First-principles data

According to r2SCAN, SrTa$_4$O$_{11}$ (space group P6$_3$22, no. 182) (uniaxial strain ∥ [1$\bar{1}$00]: +2%) has a mean strain normal to the load axis of -0.798 %.

According to r2SCAN, IrAlO$_4$ (space group I4$_1$md, no. 109) (uniaxial strain ∥ [110]: +2%) has a mean strain normal to the load axis of -0.760 %.

At the r2SCAN level, Zr3W2 (space group I4/mmm) (-0.8% uniaxial strain along [001]) shows a mean strain normal to the load axis of 0.281 %.

According to r2SCAN, Nb$_2$Mo$_5$ (space group I4/mmm, no. 139) (uniaxial strain ∥ [110]: -1.6%) has a mean strain normal to the load axis of 0.562 %.

At the r2SCAN level, Ti$_2$Ni$_4$ZnAl (space group P$\bar{3}$m1, no. 164) (uniaxial strain ∥ [1$\bar{1}$00]: -2.4%) shows a mean strain normal to the load axis of 0.816 %.

At the r²SCAN+D3(BJ) level, Pt$_3$SSe$_5$ (space group P31m, no. 157) (uniaxial strain ∥ [11$\bar{2}$0]: +0.5%) shows a mean strain normal to the load axis of -0.274 %.

At the r2SCAN level, TiRuPt$_2$Si$_5$ (space group P3m1, no. 156) (uniaxial strain ∥ [0001]: +0.75%) shows a mean strain normal to the load axis of -0.261 %.

According to r2SCAN, ScNb$_3$C$_2$P$_2$ (space group P3m1, no. 156) (uniaxial strain ∥ [1$\bar{1}$00]: +0.5%) has a mean strain normal to the load axis of -0.123 %.

According to r2SCAN, WCo2Ni (space group P4/mmm) (+1.2% uniaxial strain along [001]) has a mean strain normal to the load axis of -0.411 %.

At the PBEsol level, MnNi6Ga (space group P4/mmm) (-2.4% uniaxial strain along [001]) shows a mean strain normal to the load axis of 0.971 %.

According to PBEsol, K$_2$MnCl$_4$Br$_2$ (space group I4/mmm, no. 139) (uniaxial strain ∥ [001]: +2.4%) has a mean strain normal to the load axis of -0.736 %.

At the r2SCAN level, Pt$_8$Al (space group I4/mmm, no. 139) (uniaxial strain ∥ [001]: -3%) shows a mean strain normal to the load axis of 1.333 %.